First-principles data

SnGe₆Se₃S₂Te₂ (Imm2) | r2SCAN | mass per unit volume 5.313 g cm⁻³ | average nearest-neighbor distance ⟨dNN⟩ 2.635 Å | lattice constant a 3.939 Å | unit-cell edge length b 5.794 Å | lattice parameter c 30.42 Å | average distance between Se and its 6 nearest neighbours 2.931 Å
SrCaPt₆Ga₄ (P6/mmm) | r2SCAN | mass per unit volume 12.08 g cm⁻³ | average nearest-neighbor distance ⟨dNN⟩ 2.669 Å | lattice constant a 5.632 Å | lattice parameter c 7.893 Å | average distance between Sr and its 18 nearest neighbours 3.380 Å | average distance between Ca and its 18 nearest neighbours 3.373 Å
CsRb₃Sc₄S₈ (R3m) | HSE06 | mass per unit volume 3.454 g cm⁻³ | average nearest-neighbor distance ⟨dNN⟩ 2.779 Å | lattice constant a 7.693 Å | lattice parameter c 23.23 Å | average distance between Cs and its 13 nearest neighbours 3.622 Å | average distance between Rb and its 13 nearest neighbours 3.611 Å
TaTi₃Cu₆Ga₂ (Cm) | r2SCAN | mass per unit volume 8.334 g cm⁻³ | average nearest-neighbor distance ⟨dNN⟩ 2.671 Å | lattice constant a 7.778 Å | unit-cell edge length b 7.387 Å | lattice parameter c 6.175 Å | angle β between the conventional lattice vectors a and c 108.3 deg
La₃PdPtGe₄ (Cm) | r2SCAN | mass per unit volume 8.004 g cm⁻³ | average nearest-neighbor distance ⟨dNN⟩ 2.721 Å | lattice constant a 11.44 Å | unit-cell edge length b 4.347 Å | lattice parameter c 8.577 Å | angle β between the conventional lattice vectors a and c 101.2 deg
Sc₃AgRh₂Ge₃ (Amm2) | r2SCAN | mass per unit volume 7.214 g cm⁻³ | average nearest-neighbor distance ⟨dNN⟩ 2.619 Å | lattice constant a 3.929 Å | unit-cell edge length b 11.53 Å | lattice parameter c 6.771 Å | average distance between Rh and its 12 nearest neighbours 2.866 Å
Li₁₀CuAgO₈ (C2/m) | HSE06 | mass per unit volume 3.144 g cm⁻³ | average nearest-neighbor distance ⟨dNN⟩ 1.913 Å | lattice constant a 9.316 Å | unit-cell edge length b 9.340 Å | lattice parameter c 4.636 Å | angle β between the conventional lattice vectors a and c 105.1 deg
V₄CoOs₃ (Im-3m) | PBEsol | mass per unit volume 13.27 g cm⁻³ | average nearest-neighbor distance ⟨dNN⟩ 2.568 Å | lattice constant a 5.930 Å | average distance between Co and its 8 nearest neighbours 2.568 Å | average distance between Os and its 8 nearest neighbours 2.568 Å
La₂YIn₃Se₅S (P1) | HSE06 | mass per unit volume 5.188 g cm⁻³ | average nearest-neighbor distance ⟨dNN⟩ 2.944 Å | lattice constant a 7.394 Å | unit-cell edge length b 7.409 Å | lattice parameter c 8.053 Å | average distance between S and its 6 nearest neighbours 3.121 Å
LaRh₄Hg (F-43m) | r2SCAN (remark: doubtful) | mass per unit volume 11.62 g cm⁻³
KNa₅P₂ (P-6m2) | PBEsol | mass per unit volume 1.770 g cm⁻³ | average nearest-neighbor distance ⟨dNN⟩ 2.880 Å | lattice constant a 5.180 Å | lattice parameter c 8.719 Å | average distance between Na and its 9 nearest neighbours 3.234 Å | average distance between K and its 9 nearest neighbours 3.233 Å
YIn₃Ir₄O₁₄ (R-3m) | PBEsol | mass per unit volume 9.403 g cm⁻³ | average nearest-neighbor distance ⟨dNN⟩ 2.020 Å | lattice constant a 7.035 Å | lattice parameter c 17.63 Å | average distance between Y and its 8 nearest neighbours 2.385 Å | average distance between In and its 8 nearest neighbours 2.345 Å
Zr₃VO (Cmcm) | r2SCAN | mass per unit volume 6.543 g cm⁻³ | average nearest-neighbor distance ⟨dNN⟩ 2.415 Å | lattice constant a 3.301 Å | unit-cell edge length b 11.74 Å | lattice parameter c 8.919 Å | average distance between V and its 6 nearest neighbours 2.845 Å
Sc₄MnCrCo₆ (C2/m) | PBEsol | mass per unit volume 6.653 g cm⁻³ | average nearest-neighbor distance ⟨dNN⟩ 2.506 Å | lattice constant a 12.70 Å | unit-cell edge length b 4.214 Å | lattice parameter c 7.298 Å | angle β between the conventional lattice vectors a and c 125.1 deg
Fr4K2ICl5 (P-3m1) | r2SCAN | mass per unit volume 4.125 g cm⁻³ | average nearest-neighbor distance ⟨dNN⟩ 3.456 Å | lattice constant a 4.917 Å | lattice parameter c 24.50 Å | average distance between I and its 6 nearest neighbours 3.518 Å | average distance between Cl and its 6 nearest neighbours 3.497 Å
Fe₅Sb₃As (Imm2) | r2SCAN | mass per unit volume 7.937 g cm⁻³ | average nearest-neighbor distance ⟨dNN⟩ 2.505 Å | lattice constant a 4.134 Å | unit-cell edge length b 10.24 Å | lattice parameter c 7.111 Å | average distance between Sb and its 7 nearest neighbours 2.689 Å
VSn2TaTe8 (P2/m) | r2SCAN+D3(BJ) | mass per unit volume 6.997 g cm⁻³ | average nearest-neighbor distance ⟨dNN⟩ 2.799 Å | lattice constant a 7.374 Å | unit-cell edge length b 3.822 Å | lattice parameter c 12.57 Å | angle β between the conventional lattice vectors a and c 93.23 deg
Al₂SbP (I-42d) | HSE06 | mass per unit volume 3.328 g cm⁻³ | average nearest-neighbor distance ⟨dNN⟩ 2.453 Å | lattice constant a 10.00 Å | lattice parameter c 8.249 Å | average distance between P and its 4 nearest neighbours 2.428 Å | average distance between Sb and its 4 nearest neighbours 2.618 Å
Au4Ag2Sn3 (C2/m) | r2SCAN | mass per unit volume 12.27 g cm⁻³ | average nearest-neighbor distance ⟨dNN⟩ 2.800 Å | lattice constant a 9.041 Å | unit-cell edge length b 3.566 Å | lattice parameter c 11.68 Å | angle β between the conventional lattice vectors a and c 102.2 deg
Al8P5Bi2As (Pm) | HSE06 | mass per unit volume 3.869 g cm⁻³ | average nearest-neighbor distance ⟨dNN⟩ 2.422 Å | lattice constant a 8.089 Å | unit-cell edge length b 4.032 Å | lattice parameter c 12.06 Å | angle β between the conventional lattice vectors a and c 109.6 deg
GaAl₇Sb₄As₄ (Pmm2) | HSE06 | mass per unit volume 4.180 g cm⁻³ | average nearest-neighbor distance ⟨dNN⟩ 2.533 Å | lattice constant a 4.185 Å | unit-cell edge length b 8.371 Å | lattice parameter c 11.86 Å | average distance between As and its 4 nearest neighbours 2.502 Å
Sc3MnN (R-3c) | PBEsol | mass per unit volume 4.137 g cm⁻³ | average nearest-neighbor distance ⟨dNN⟩ 2.303 Å | lattice constant a 6.131 Å | lattice parameter c 15.08 Å | average distance between Mn and its 3 nearest neighbours 2.726 Å
CaMgRu₂O₆ (P312) | PBEsol (remark: not the ground state) | mass per unit volume 5.023 g cm⁻³ | average nearest-neighbor distance ⟨dNN⟩ 2.027 Å | lattice constant a 5.235 Å | lattice parameter c 5.050 Å | average distance between Ca and its 6 nearest neighbours 2.324 Å | average distance between Mg and its 6 nearest neighbours 2.169 Å
La2Ir2Ga3 (C2/m) | r2SCAN | mass per unit volume 10.00 g cm⁻³ | average nearest-neighbor distance ⟨dNN⟩ 2.728 Å | lattice constant a 10.72 Å | unit-cell edge length b 4.147 Å | lattice parameter c 7.322 Å | angle β between the conventional lattice vectors a and c 117.2 deg